DFT results

## atomic Pt on PtSi(011), Si termination, axis convention b < a < c, precovered by 15.8 Si per nm², surface cell area 1.58 nm²
rev-vdW-DF2 results
remark: the surface itself rearranges; the search may have missed a lower arrangement of the layer
shortest Pt-Si distance (adsorbate Pt, surface Si): 2.44 Å